K4LiI5 (space group R-3m) by DFT (PBEsol) -> direction-averaged hole mass m$_h$ (harmonic mean) 4.719 m₀, G$_H$ 5.68 GPa, Young's modulus (Voigt–Reuss–Hill average) 14.98 GPa, C$_{11}$ 18.24 GPa, C$_{12}$ 10.52 GPa
Sn$_3$NO$_4$F$_3$ (space group R3) by DFT (PBEsol) -> direction-averaged hole mass m$_h$ (harmonic mean) 3.875 m₀